Q: What does HSEsol give for AuIn2 (Fm-3m)?
A: The density of states within about 0.4 eV of the Fermi level is 0.303 states/eV per atom.

Q: What does LAK give for Zr2MoB6 (P6/mmm)?
A: The density of states within about 0.4 eV of the Fermi level is 0.319 states/eV per atom.

Task: estimate the r2SCAN result for a neutral Ga interstitial in Hf2GaN (P63/mmc) (calculated in a cell of 32 atoms).
Answer: density of states within about 0.4 eV of the Fermi level 0.306 states/eV per atom

Q: What does PBEsol give for a substitutional Bi impurity at the Ga site in Ti2GaN (P63/mmc) (sublattice concentration 1/8)?
A: The density of states within about 0.4 eV of the Fermi level is 0.467 states/eV per atom.

Q: What does PBEsol give for Zr5V2C2N5 (P1)?
A: The density of states within about 0.4 eV of the Fermi level is 0.389 states/eV per atom.

Q: What does HSE06 give for a substitutional Ag impurity at the Au site (next to 4 Al and 9 Au) in Au7Al5 (C2/m) (sublattice concentration 1/21)?
A: The density of states within about 0.4 eV of the Fermi level is 0.211 states/eV per atom.

Q: What does PBEsol give for PtNi3Si4 (P21/m)?
A: The density of states within about 0.4 eV of the Fermi level is 0.286 states/eV per atom.

Q: What does HSE06 give for a substitutional Au impurity at the Sc site in scandium monotelluride (P63/mmc) (sublattice concentration 1/16)?
A: The density of states within about 0.4 eV of the Fermi level is 0.459 states/eV per atom.